Calculated properties

freestanding (101)-oriented Hf<sub>0.5</sub>Zr<sub>0.5</sub>O<sub>2</sub> thin film 4 cation layers thick, cut from the ferroelectric orthorhombic Pca2_1 phase, polar axis: c, ordering: alternate Hf and Zr planes, cell area: 37 Å², adsorbed per face: 3 H<sub>2</sub>O/cell, positive-to-negative face transfer: 1 H⁺/cell by one-shot HSE06 on r2SCAN+rVV10 orbitals and geometries (remark: not checked against measurements; the bare film is only metastable) => reaction energy ΔE<sub>rxn</sub> for H<sub>2</sub>O uptake (per cell, bare-film reference, negative if downhill) -7.957 eV